DFT results

Formula & Case & Method & Remark & ⁷¹Ga QCC (C_Q) [MHz] \\
\hline
amorphous form of InGaZnO$_{4}$ & Ga atom (bonded to 5 O; 3.12 Å from the defect) at interstitial H (charge -1; as a hydroxyl; nearest metals In at 2.6 Å, Zn at 2.6 Å, Ga at 2.7 Å, In at 2.7 Å and In at 2.7 Å) & LAK on r2SCAN geometries & such values missed their lab check; a learned potential made the glass; metals trap two of the electrons, and in HSE06 such forms are almost never as stable as charge +1 & 11.6 \\